Simulation summary

| Formula | Space group | System | Theory | Electron affinity [eV] |
|---|---|---|---|---|
| (010) Ag2CrGaF8 surface | Cmmm | 3.8 Å thick | DFT-r2SCAN | 4.31 |